Compound & Space group & Theory & Computed widest gap near the Fermi level [eV] & Computed gap between filled and empty levels [eV] \\
\hline
Ba2AuP & R-3m & HSE06 hybrid DFT & 1.200 & 1.200 \\